HgZnAsBr [R3m]; LDA (remark: doubtful: it includes the strain energy of another functional's geometry); E_form -0.2 eV/atom